crystal; space group; system; functional; remark; result; observed
monoclinic Sr2PbTiO6 (strontium lead titanium oxide); P21/c; -; DFT (r2SCAN); -; V/N 13.2 A^3/atom; -
monoclinic MoO5P; Cc; -; r²SCAN+U; -; "modulus of rigidity 45 GPa; Young modulus 111 GPa"; -
orthorhombic Sr2ZnAs2 (strontium zinc arsenide); Ibam; -; r²SCAN+rVV10; -; computed band-gap energy 0.81 eV; -
Co8Pt; I4/mmm; double counting: fixed, bands: r2scan, kelvin: 600; r²SCAN+DMFT at 600 K with a fixed double counting; -; resistivity change with the assumed scattering rate scaled by 0.1 46 %; -
chalcopyrite BeGeAs2; -; (111) facet; DFT (r2SCAN); may be polar; surface energy per unit area 1.04 J/m²; -
monoclinic AlGaCdSiAs4; Pc; -; r²SCANh; -; "computed smallest direct gap 1.94 eV; bandgap calculated with spin–orbit coupling (SOC) 1.86 eV; ρ_calc 4.80 g/cm³; signed distance to the hull of all other phases (positive above) 12 meV atom⁻¹"; -
monoclinic TiTaO4 (titanium tantalum oxide); P21/c; -; r²SCAN+U, quasi-harmonic to first order; -; "mean linear thermal expansivity α (r2SCAN+U, T = 300 K) 3.7 10⁻⁶/K; average linear CTE (300–1000 K, r2SCAN+U) 4.8 10⁻⁶/K; mode-averaged Gruneisen parameter ⟨γ⟩ at T = 300 K calculated with r²SCAN+U 0.91; r2SCAN+U thermal pressure coefficient at 300 K 2.48 MPa/K"; -
trigonal Lu3SbTe2; P-3m1; -; vdW-DF-cx; -; V/N 26.9 A^3/atom; -
monoclinic LiMnF3 (lithium manganese fluoride); Cc; -; r²SCAN+U; -; "modulus of rigidity 28 GPa; Young modulus 73 GPa"; -
hexagonal Al4CuO8H3; P-6m2; -; DFT (r2SCAN); -; compression modulus 187 GPa; -
orthorhombic V2Li2SeS3; Pmc21; -; r²SCAN+rVV10; -; ΔH_f -1.29 eV atom⁻¹; -
Pr3HfAs2F7; R3m; -; DFT (r2SCAN); without LO-TO splitting; ω_max(Γ) 475 1/cm; -
BaAg9; P-31m; (10-13) surface; DFT (r2SCAN); -; surface energy per unit area 0.78 J/m²; -
rhombohedral Ge2AsSe2; R3m; -; r²SCAN+rVV10; -; "ρ_calc 5.46 g/cm³; cohesive energy E_c 3.46 eV atom⁻¹; electronic density of states at the Fermi level N(E_F) 0.024 per eV per atom"; Ge2AsSe2 (amorphous): density = 4.59 g/cm³
tetragonal TlGaO2 (thallium gallium oxide); I-42d; -; DFT (r2SCAN); -; computed smallest direct gap 2.89 eV; -
tetragonal Hf5IrBi2 intermetallic; I4/mcm; -; Meep, on r²SCAN; -; "dense L/S contrast of the mask 93.9 %; best focus (BF) difference between two pitches on the photomask 6.7 nm"; -
LiCr(TeO3)2; P3; -; r²SCAN+U; -; magnetic moment 0.00 μB/atom; -
rhombohedral LaGdAl2O6 (lanthanum gadolinium aluminum oxide); R32; -; hybrid DFT (HSE06); -; computed band-gap energy 5.87 eV; -
hexagonal CoPdCu2 intermetallic; P-6m2; pair: Cu Pd; a learned potential; -; "lowest two-atom swap energy from a machine-learned potential (MLIP-relaxed cells, no DFT relaxation) -0.43 eV; E(lowest other ordering) − E(crystal) from an ML potential (ML-relaxed cells without DFT relaxation, smallest cells only unless clearly negative in another) -59 meV atom⁻¹"; -
tetragonal V2WO6 (vanadium tungsten oxide); P42/mnm; element: V; PBEsol+U+V (U and V by linear response); -; energy gap at the PBEsol+U+V level 2.83 eV; -
trigonal PbBiTe4 (lead bismuth telluride); P-3m1; (0001) facet; DFT (r2SCAN); -; surface energy per unit area 0.06 J/m²; -
monoclinic Lu7BiMo4O24 (lutetium bismuth molybdenum oxide); P2; temperature: 300; hybrid DFT (HSE06); -; "κ_ph at 300 K along the most thermally conductive direction, from the BTE at the HSE06 level 1.48 W/(m K); average isotopically pure lattice thermal conductivity at 300 K (BTE, HSE06) 1.39 W/(m K); four-phonon scattering fraction for heat-carrying phonons at 300 K (BTE, HSE06) 14.2 %; mean free path above which phonons carry half of the heat at 300 K (Boltzmann transport, HSE06) 7.0 nm; BTE-calculated a-axis lattice thermal conductivity κ_L at T = 300 K at the HSE06 level 1.35 W/(m K); κ_L along b at 300 K (BTE, HSE06) 1.47 W/(m K)"; -
Bi5Sb3S12; R3; -; hybrid DFT (HSE06); -; computed smallest direct gap 2.40 eV; -
orthorhombic CuSi2P3; Cmc21; -; HSEsol; -; "computed smallest direct gap 1.63 eV; ρ_calc 3.34 g/cm³; signed distance to the hull of all other phases (positive above) 8 meV atom⁻¹"; -